DFT results

At the MACE-MPA-0+D3(BJ) (machine-learned potential) level, ordered Al0.7In0.1Ga0.2P in Pm shows a volume of 20.7 Å³/atom.
According to PET-OMat-S (machine-learned potential), Co2MoVSi2 in Pmn21 (remark: without LO-TO splitting) has a highest zone-center phonon of 439 cm-1.